DFT results

Q: What does r2SCAN+rVV10 give for trigonal TiMoSTe3 (P3m1)?
A: The lattice parameter a is 3.545 angstrom and the cell length c is 13.61 angstrom.

Q: What does r2SCAN+D3(BJ) give for a neutral Te vacancy (site 3 of 3) in Hf2Pt2Se5Te3 (Pm) (24-atom cell, from the pure elements)?
A: The ΔEf is 1.80 eV.